Calculated properties

Re diffusion along the Σ7 (21-30)[0001] symmetric tilt grain boundary in hcp Ru | RPBE (remark: the same calculation in r2SCAN missed its lab check; may depend on the cell's width) | change in diffusion activation energy from bulk to boundary (direction of lowest activation energy): -2.67 eV | activation energy in the easiest direction minus the bulk value, plus the segregation energy: -2.79 eV
Pt diffusion along the coincidence interface of Cu(111) with β-Si3N4(0001), matched at 9:1 surface cells, rotated by 0°, Si3N4 strained by -0.3% and -0.3% | r²SCAN (remark: this method missed its lab check; an idealized interface; may depend on the cell's width) | change in diffusion activation energy from bulk to boundary (direction of lowest activation energy): -0.26 eV | activation energy in the easiest direction minus the bulk value, plus the segregation energy: -0.43 eV